First-principles data

Crystal & Symmetry & Case & Method & Result \\
\hline
KLuO2 & R-3m, #166 & - & DFT (PBE) & formation energy -2.73 eV per atom \\
TlAlF6 & R-3, #148 & - & PBE0 & formation energy -2.80 eV per atom \\
MgI2 & R-3m, #166 & - & r2SCAN+rVV10 & net spin moment 0.00 μB per atom \\
Pb2HgF6 & P-62c, #190 & compare: mixture & DFT (PBEsol) & band gap calculated with the PBEsol functional 2.45 eV \\